DFT results

Crystal	Symmetry	Case	Theory	Result
Rh4NiMn5	P3m1, #156	-	r²SCAN+rVV10	N(E) within ~0.2 eV of EF 0.900 states/eV per atom; DOS spin polarization near EF 1.79 %; maximum spin magnetic moment on a single atom 3.956 Bohr magnetons
CaTi2O5	P-1, #2	-	r²SCAN	formation energy per atom -3.40 eV per atom
Hf2CAs	P63/mmc	-1% biaxial strain in the (0001) plane	SCAN	N(E) within ~0.2 eV of EF 0.476 states/eV per atom
SnTiVN4	Cmc21, #36	-	r²SCAN	D_calc 6.335 g/cc; average nearest-neighbour interatomic distance 2.002 angstrom; unit cell dimension a 2.910 angstrom; cell parameter along the b axis 9.632 angstrom; c-axis length 10.23 angstrom; average nearest-neighbor distance at the 6-coordinate Sn site 2.215 angstrom